monoclinic Tl₂Hg₂PdCl₈ (No. 12) by r²SCAN+rVV10 → ratio of bulk to shear moduli (K/G) 2.24, speed of sound (longitudinal) 2.42 km/s, transverse sound velocity 1.28 km/s, average elastic wave velocity vm 1.43 km/s, Debye temperature (ΘD) 144 K, minimal lattice thermal conductivity (k_min) 0.32 W/(m K)
trigonal Ti₄Sn₂CN (No. 164) by DFT-r2SCAN → plasma energy 4.27 eV, rms band velocity at the Fermi level 4.25 ×10⁵ m/s, bulk resistivity × electron mean free path 13.2 ×10⁻¹⁶ Ω m², minimum plasma energy ħω_p 2.19 eV, largest principal value of ωp 4.99 eV, ρ0λ along the best axis 9.72 ×10⁻¹⁶ Ω m²
orthorhombic Y₂ZnB₂ (No. 65) by DFT-r2SCAN → ρλ along the worst axis 20.0 ×10⁻¹⁶ Ω m², spin polarization of the current -2 %
monoclinic GdCrOSe₂ (No. 12) by DFT-r2SCAN → bulk elastic modulus 100 GPa
rhombohedral Ni₃Zn₄ (No. 166) by DFT-r2SCAN → mean Bader atomic volume of nickel 12.6 Å^3, mean Bader atomic volume of zinc 12.8 Å^3
orthorhombic Pd₄PtCu₃ (No. 51) by DFT-r2SCAN → distance between nearest palladium atoms 2.65 Å, closest Pd–Cu contact distance 2.66 Å, closest Pd–Pt contact distance 2.69 Å
monoclinic CaEu₂B₁₀O₁₉ (No. 5) by DFT-HSE06 → calculated direct band gap 2.50 eV
rhombohedral Na₃CeBr₆ (No. 146) by DFT-HSE06 → calculated direct band gap 4.84 eV
Li3SmDy2Se6 (C2/m) by DFT-r2SCAN → mean Bader atomic volume of lithium 4.1 Å^3, mean Bader atomic volume of samarium 18.1 Å^3, mean Bader atomic volume of dysprosium 16.2 Å^3, mean Bader atomic volume of selenium 36.4 Å^3
Sr2Zn3Al2 (C2/m) by DFT-r2SCAN → real part of the dielectric function at 633 nm -6.7, imaginary part of the dielectric function at 633 nm 23
rhombohedral Ca₂Mg₃Rh (No. 166) by DFT-r2SCAN → d ln M/d ln V 0.71, bulk modulus (K) 45.7 GPa
NbRuAu (Cmcm) by DFT-r2SCAN → number of 4d electrons per niobium atom in filled states 4.1, Nb 4d-band center vs. EF (occupied states) -2.93 eV, number of 4d electrons per ruthenium atom in filled states 7.3, Ru 4d-band center vs. EF (occupied states) -2.83 eV, number of 5d electrons per gold atom in filled states 9.6, Au 5d-band center vs. EF (occupied states) -5.13 eV